DFT results

InGaMgO₄ (space group R3m) was studied in PBE, where its unit-cell edge length a equals 3.384 Å, its unit-cell parameter c equals 25.58 Å, its ρ_calc equals 5.359 g/cm3, its mean nearest-neighbour distance equals 2.010 Å and its mean Ga–neighbor distance (5 nearest neighbors) equals 1.960 Å.